Calculated properties

Task: estimate the rev-vdW-DF2 result for SiH₂ adsorbed on Si-terminated t-MoSi₂(112).
Answer: nearest-neighbor distance from adsorbate Si to surface Si 2.27 Å, shortest Si–Mo bond length between adsorbate and surface 2.61 Å and intra-adsorbate Si–H bond length 1.50 Å

Task: estimate the r²SCAN+rVV10 result for SiCl₂ adsorbed on a bare CoSi₂(111) slab with a Si-Co-Si surface trilayer (coverage 0.91 × 10¹⁴ cm⁻², molecular state).
Answer: min d(Si–Si) (adsorbate–substrate) 2.39 Å, shortest bond from adsorbate Si to surface Co 2.19 Å and largest Δr(Si–Cl) upon adsorption -0.024 Å

Q: What does rev-vdW-DF2 give for SiH₃ adsorbed on Si-terminated C54 TiSi₂(111) with 15.4 × 10¹⁴ atoms/cm² of predeposited Si (supercell area of 1.36 nm²) (remark: the surface itself rearranges; the layer rearranges into a lower form than its reference; the layer is metastable)?
A: The nearest-neighbor distance from adsorbate Si to surface Si is 2.38 Å and the intra-adsorbate Si–H bond length is 1.50 Å.

Task: estimate the rev-vdW-DF2 result for SiCl₂CH₃ on Si-terminated NiSi₂(111).
Answer: nearest-neighbor distance from adsorbate Si to surface Si 2.35 Å, intra-adsorbate C–H bond length 1.10 Å, intra-adsorbate C–Si bond length 1.86 Å and intra-adsorbate Si–Cl bond length 2.08 Å

Q: What does r²SCAN+rVV10 give for SiMeCl3 adsorbed on bare NiSi(010), in the setting Pnma, whose b is the shortest axis (coverage 0.89 × 10¹⁴ cm⁻², molecular state) (remark: the thin slab distorts; the surface is metastable, as it has a lower form; at best metastable, as a reacted form is lower in r2SCAN+rVV10)?
A: The min d(Si–Si) (adsorbate–substrate) is 2.39 Å, the shortest bond from adsorbate Cl to surface Si is 2.35 Å, the shortest bond from adsorbate Cl to surface Ni is 2.34 Å, the largest Δr(Si–Cl) upon adsorption is 0.367 Å, the largest Δr(Si–C) upon adsorption is 0.024 Å and the largest Δr(C–H) upon adsorption is -0.002 Å.